When Al3PAs2 (Imm2) (+2% uniaxial strain along [010]) is calculated with PBEsol+SOC, the mh* (harmonic average over directions) is 0.272 m₀.
When TiSiC2 (P3m1) (+1.5% biaxial strain in the (0001) plane) is calculated with r2SCAN+rVV10, the mh* (harmonic average over directions) is 0.361 m₀, the energy difference ΔE with respect to the unstrained lattice is 4.977 meV atom⁻¹ and the mean in-plane stress (negative in compression) is 4.708 GPa.